DFT results

amorphous InGaZnO4 (a-InGaZnO4), O atom (bonded to 1 In and 2 Ga; 2.84 Å from the defect) at an O vacancy holding two H (charge 0; as two H on metals; the missing O was bonded to 1 Ga and 3 Zn; nearest metals Zn at 1.7 Å, Zn at 1.9 Å, Zn at 2.5 Å, Ga at 3.1 Å and In at 3.4 Å) / LAK on r2SCAN geometries (remark: such values missed their lab check; a learned potential made the glass) / ¹⁷O C_Q 5.46 MHz